Q: What does r²SCAN give for interstitial Cu in In18WN20 (Pmn21) (remark: may include the filling of a band)?
A: The binding energy of a single interstitial Cu atom is 0.27 eV.

Task: estimate the r²SCAN result for interstitial Cu in InN (Pnnm).
Answer: binding energy of a single interstitial Cu atom -1.71 eV, ΔV on adding one Cu atom 11.2 Å³ and total magnetic moment of the cell with one extra Cu atom relative to the pristine cell 0.00 μB

Q: What does r²SCAN give for interstitial Cu in MoTeO6 (P-1) (remark: may include the filling of a band)?
A: The binding energy of a single interstitial Cu atom is -0.41 eV.

Task: estimate the r²SCAN+rVV10 result for interstitial copper in cadmium tin telluride Cd₃SnTe₅ (P1, no. 1).
Answer: binding energy of a single interstitial Cu atom -0.55 eV, ΔV on adding one Cu atom 20.7 Å³ and total magnetic moment of the cell with one extra Cu atom relative to the pristine cell 0.00 μB

Q: What does r²SCAN+rVV10 give for interstitial Cu in HgTe (P3221) (remark: may include the filling of a band)?
A: The binding energy of a single interstitial Cu atom is -1.11 eV.

Q: What does r²SCAN+rVV10 give for interstitial copper in ordered In₂Se₂.₅S₀.₅ (Imma, no. 74) (remark: may include the filling of a band)?
A: The binding energy of a single interstitial Cu atom is -0.10 eV.

Q: What does r²SCAN give for interstitial copper in Cr₄Gd₄SiO₂₀ (I4₁/a, no. 88)?
A: The binding energy of a single interstitial Cu atom is 0.10 eV, the ΔV on adding one Cu atom is -5.1 Å³ and the total magnetic moment of the cell with one extra Cu atom relative to the pristine cell is 1 μB.

Task: estimate the r²SCAN+rVV10 result for interstitial copper in lithium hafnium telluride Li₂HfTe₃ (C2/m, no. 12) (remark: may include the filling of a band).
Answer: binding energy of a single interstitial Cu atom -0.90 eV

Q: What does r²SCAN+rVV10 give for interstitial copper in indium zirconium sulfide In₄ZrS₈ (R3m, no. 160) (remark: may include the filling of a band)?
A: The binding energy of a single interstitial Cu atom is -0.02 eV.

Q: What does r²SCAN+rVV10 give for interstitial copper in rubidium hafnium telluride Rb₂Hf₃Te₇ (P6₃/m, no. 176) (remark: may include the filling of a band)?
A: The binding energy of a single interstitial Cu atom is -0.36 eV.

Task: estimate the r²SCAN result for interstitial copper in magnesium indium chromium nitride Mg₃In₂₈CrN₃₂ (P3m1, no. 156) (remark: may include the filling of a band).
Answer: binding energy of a single interstitial Cu atom -0.88 eV

Task: estimate the r²SCAN+rVV10 result for interstitial copper in Hg₂GeTe₂Se₂ (C2, no. 5) (remark: in a cell of 14 atoms, may include the filling of a band).
Answer: binding energy of a single interstitial Cu atom -0.40 eV

Q: What does r²SCAN give for interstitial copper in magnesium sulfide MgS (P4, no. 75)?
A: The binding energy of a single interstitial Cu atom is -0.72 eV and the ΔV on adding one Cu atom is -6.0 Å³.

Task: estimate the r²SCAN result for interstitial copper in high-temperature BaGeO₃ (remark: may include the filling of a band).
Answer: binding energy of a single interstitial Cu atom -3.69 eV

Task: estimate the r²SCAN+rVV10 result for interstitial copper in ordered Hg₀.₈Cd₀.₂Te (P3m1, no. 156).
Answer: binding energy of a single interstitial Cu atom -1.35 eV, ΔV on adding one Cu atom 13.3 Å³ and total magnetic moment of the cell with one extra Cu atom relative to the pristine cell 0.00 μB

Q: What does r²SCAN give for interstitial copper in orthorhombic Mo₃Gd₂O₁₂?
A: The binding energy of a single interstitial Cu atom is -2.15 eV, the ΔV on adding one Cu atom is -9.8 Å³ and the total magnetic moment of the cell with one extra Cu atom relative to the pristine cell is 1 μB.

Q: What does r²SCAN+rVV10 give for interstitial copper in Sn₃Mg₂Se₅S₃ (P2₁3, no. 198) (remark: may include the filling of a band)?
A: The binding energy of a single interstitial Cu atom is 0.14 eV.

Task: estimate the r²SCAN+rVV10 result for interstitial copper in Zr₂Sc₆Mg₃Te₁₄Se₂ (R3m, no. 160) (remark: in a cell of 27 atoms, may include the filling of a band).
Answer: binding energy of a single interstitial Cu atom -0.23 eV

Task: estimate the r²SCAN+rVV10 result for interstitial copper in mercury titanium telluride Hg₂TiTe₄ (I4̄, no. 82) (remark: may include the filling of a band).
Answer: binding energy of a single interstitial Cu atom 0.16 eV

Task: estimate the r²SCAN+rVV10 result for interstitial copper in Cd₁₄GeSe₁₆ (I4̄2m, no. 121) (remark: may include the filling of a band).
Answer: binding energy of a single interstitial Cu atom 0.30 eV

Task: estimate the r²SCAN+rVV10 result for interstitial copper in Sn₃Mg₂Se₆S₂ (P2₁3, no. 198) (remark: may include the filling of a band).
Answer: binding energy of a single interstitial Cu atom 0.19 eV

Task: estimate the r²SCAN result for interstitial copper in beta′-MoO₃ (P2₁/c, no. 14) (remark: may include the filling of a band).
Answer: binding energy of a single interstitial Cu atom -0.13 eV

Q: What does r²SCAN give for interstitial copper in Wadsley–Roth VNb₉O₂₅ (remark: may include the filling of a band)?
A: The binding energy of a single interstitial Cu atom is -1.49 eV.

Task: estimate the r²SCAN+rVV10 result for interstitial copper in VIn₅Hg₂K₈Te₁₆ (P4̄2m, no. 111).
Answer: binding energy of a single interstitial Cu atom 0.07 eV, ΔV on adding one Cu atom 8.8 Å³ and total magnetic moment of the cell with one extra Cu atom relative to the pristine cell 1 μB